Computed values

We ran DFT (r2SCAN) on Ni20V3B6 in Fm-3m and found that its bulk modulus is 257 GPa.